Calculated properties

A Zn atom (bonded to 5 O; 2.93 Å from the defect) at interstitial H (charge +1; as a hydroxyl; nearest metals Zn at 2.4 Å, Ga at 2.7 Å, Zn at 2.8 Å, Ga at 2.8 Å and Zn at 2.9 Å) in amorphous InGaZnO4 of low density (5.53 g/cm³) was studied in HSE06 on r2SCAN geometries (remark: such values missed their lab check; a learned potential made the glass), where its quadrupole coupling C_Q of ⁶⁷Zn equals -21.0 MHz.
A Zn atom (with a share of the trapped electrons; neighbours O at 1.94, 2.10 and 2.13 Å; nearest metal Zn at 2.38 Å; 1.65 Å from the defect) at an O vacancy (charge 0; the missing O was bonded to 4 Zn; nearest metals Zn at 1.6 Å, Zn at 1.7 Å, Zn at 1.9 Å, Zn at 2.4 Å and Zn at 3.1 Å) in amorphous Ga-Zn oxide (Ga:Zn = 1:5) was studied in HSE06 ΔSCF on r2SCAN geometries (remark: not checked against measurements; a learned potential made the glass), where its core-level Zn 2p binding-energy shift (relative to its element's mean in the defect-free film) equals -0.41 eV.
Within GGA-PBEsol, the band of the rock of NH2 bonded to Al (the lower in wavenumber of 2 such; 2 modes per cell) at the reacting site after the step N-H* + HfCl4 → N-HfCl3* + HCl on (NH<sub>2</sub> + H)/AlN(10-10) at full coverage (one NH<sub>2</sub> atop each surface Al, one H atop each surface N) (slab model with a cell area of 0.9 nm²) (remark: not checked against measurements; the product may have lower forms; less sure, as it couples to atoms that were held) is found to have an infrared intensity (per cell, field normal to the surface) of 0.4 km/mol.
Within RPBE on r2SCAN geometries, vacancy-assisted Si migration in Mo1 P1 (No. 187) (replacing phosphorus, with a phosphorus-site vacancy as its partner) (remark: the same calculation in r2SCAN missed its lab check) is found to have an activation energy of diffusion at a fixed vacancy concentration of 1.84 eV.
Within HISS, a V_S–Cl complex near the a-SiO<sub>2</sub>/1L-MoS<sub>2</sub> interface (1.5 Å inside the MoS<sub>2</sub> monolayer, measured from interface 1) (remark: one site in one model; not checked against measurements) is found to have a binding energy (positive if bound) relative to a free Cl atom (charge +1 before and after) of 4.56 eV, a binding energy (positive if bound) relative to a free Cl atom (charge 0 before and after) of 3.26 eV, a binding energy (positive if bound) relative to a free Cl atom (Fermi level at the VBM of monolayer MoS2) of 4.51 eV and a binding energy (positive if bound) relative to a free Cl atom (Fermi level at mid-gap of monolayer MoS2) of 3.44 eV.
Co interstitial in a-In<sub>2</sub>O<sub>3</sub> (lowest-energy site per supercell, averaged over supercells) was studied in r2SCAN+rVV10 on r2SCAN geometries (remark: not checked against measurements; a learned potential made the glass; charge or spin leaves the guest in some cells; a charge between them is left out, as it didn't stay on the guest; inside a band), where its transition level above valence band (+3/-1) equals 1.40 eV.
Co(EtCp)2 adsorbed on Si-terminated CoSi2(111) precovered with 16.1 Si per nm² (1.49 nm² cell) was studied in rev-vdW-DF2 (remark: this method missed its lab check on clean surfaces; includes a transfer of charge that depends on the cell, and is probably overstated; it binds differently on the clean surface), where its change in adsorption energy from the clean surface (positive if weaker) equals 0.10 eV.
Within transition-state theory on r2SCAN+rVV10, the reaction InMe3 → InMe2* + Me* (dissociative adsorption) on bare Cu2O(111) (1.24 nm² cell) (remark: this method missed its lab check on barriers; a lower path may exist; a more strongly bound state lies off this path; the gas binds more strongly elsewhere, from where a barrier would be higher; the reference surface relaxed to a lower form; the surface rearranged as it relaxed) is found to have a log10 of the rate constant of crossing the barrier in s⁻¹ (from the adsorbed state, 100 °C) of 7.6, a log10 of the rate constant of crossing the barrier in s⁻¹ (from the adsorbed state, 200 °C) of 8.6, a log10 of the rate constant of crossing the barrier in s⁻¹ (from the adsorbed state, 300 °C) of 9.3 and a log10 of the rate constant of crossing the barrier in s⁻¹ (from the adsorbed state, 400 °C) of 9.7.